DFT results

Q: What does one-shot HSE06 on r²SCAN+rVV10 orbitals and geometries give for a Pca2_1 ZrO$_{2}$ (110) slab in vacuum (8 cation layers) (polar axis c, with 1 × (O replaced by 2 F) on each face per 37 Å² cell) (remark: not checked against measurements; the k-mesh can miss a band edge)?
A: The EA (bulk band edge, mean of both faces) is 3.35 eV.

Task: estimate the HSE06 on r²SCAN+rVV10 geometries result for a Pca2_1 HfO$_{2}$ (001) slab in vacuum (4 cation layers) (polar axis c, with 2 H2O taken up on each face per 26 Å² cell) (remark: not checked against measurements; it may have no barrier to the lower form; sensitive to the arrangement of H; only metastable; the k-mesh can miss a band edge).
Answer: electron affinity (EA) based on the bulk conduction band edge, on the face with positive polarisation charge -0.96 eV and depth of the bulk conduction band minimum below the vacuum level of the negative polar face -0.16 eV

Task: estimate the r²SCAN+rVV10 result for a freestanding Hf$_{0.5}$Zr$_{0.5}$O$_{2}$ membrane with (001) faces and 4 cation layers, derived from the tetragonal P42/nmc polymorph (indexed on a 3.6 × 3.6 × 5.2 Å cell, Hf and Zr in alternate planes, bare) (remark: not checked against measurements; it may have no barrier to the lower form; only metastable; the k-mesh can miss a band edge).
Answer: EA (bulk band edge, mean of both faces) 3.28 eV

Task: estimate the one-shot HSE06 on r²SCAN+rVV10 orbitals and geometries result for brookite TiO$_{2}$(100) (Pbca, free-standing slab, 6 cation layers) (indexed on a 9.2 × 5.4 × 5.1 Å cell, with 1 × (3 O replaced by 2 N) on each face per 28 Å² cell) (remark: not checked against measurements; one-shot gaps come out too wide in this compound; the k-mesh can miss a band edge).
Answer: E$_{vac}$ − E$_{CBM}$ averaged over both faces 3.30 eV and computed VBM–CBM gap (counting any surface states) 3.7 eV